a-InGaZnO4 at a low density of 4.75 g/cm³, Zn atom (bonded to 4 O; 3.80 Å from the defect) at an O vacancy holding two H (charge 0; as two H on metals; the missing O was bonded to 2 In and 1 Ga; nearest metals Ga at 1.7 Å, In at 2.0 Å, In at 2.4 Å, Ga at 3.3 Å and Zn at 3.8 Å) / r2SCAN (remark: such values missed their lab check; a learned potential made the glass) / ⁶⁷Zn quadrupole coupling C_Q (eQV_zz/h) -26.8 MHz / EFG tensor asymmetry 0.78
amorphous phase of In-Ga-Zn-O with 4:1:1 cation stoichiometry, Zn atom (bonded to 5 O; 3.63 Å from the defect) at an O vacancy holding one H (charge -1; as H on metal; the missing O was bonded to 3 In and 1 Zn; nearest metals Ga at 1.7 Å, In at 1.7 Å, In at 2.5 Å, In at 2.9 Å and Zn at 3.2 Å) / r2SCAN (remark: such values missed their lab check; a learned potential made the glass; metals trap two of the electrons, and in HSE06 such forms are almost never as stable as charge +1; the sign means little, as η is near 1) / ⁶⁷Zn quadrupole coupling C_Q (eQV_zz/h) -16.5 MHz / EFG tensor asymmetry 0.95